Calculated properties

Compound & Space group & Case & Theory & Calculated width of the largest electronic gap close to EF [eV] & Calculated E_gap (HOMO-LUMO) [eV] \\
\hline
Pb2Se5 & P1 & neutral Pb interstitial, 35-atom cell & LDA & 0.314 & 0.314 \\